Computed values

| compound | symmetry | case | method | remark | Fermi contact term of the ¹¹⁹Sn hyperfine interaction [MHz] | anisotropic ¹¹⁹Sn hyperfine coupling constant b (A∥ = a + 2b) [MHz] |
|---|---|---|---|---|---|---|
| rutile tin dioxide | P42/mnm | Sc substitutional on Sn, charge 0, spin 1/2, about Cs symmetry, nucleus: Sn with 6 O at 2.00 to 2.16 Å, 2.16 Å from the atom with the most spin | DFT-HSE06 | the isotropic part lacks core polarization | 118 | 4.79 |